{"compound": "CdZr2NiIn", "space_group": "No. 65", "method": "DFT (PBE)", "ρ [g cm⁻³]": 7.831, "mean nearest-neighbour (NN) spacing [angstrom]": 2.684, "lattice parameter a [angstrom]": 10.57, "cell length b [angstrom]": 10.88, "c [angstrom]": 3.453, "average of the 9 shortest interatomic distances from the Cd site [angstrom]": 2.996}
{"compound": "MnSe2", "space_group": "Pa-3", "system": "+3% biaxial strain in the (001) plane", "method": "DFT (PBEsol)", "remark": "not the ground state", "ρ [g cm⁻³]": 6.913, "mean nearest-neighbour (NN) spacing [angstrom]": 2.406, "shortest Se nearest-neighbour distance [angstrom]": 2.406, "maximum first-shell bond length around selenium [angstrom]": 2.610, "perpendicular strain ε_⊥ along the (001) normal [%]": -0.915}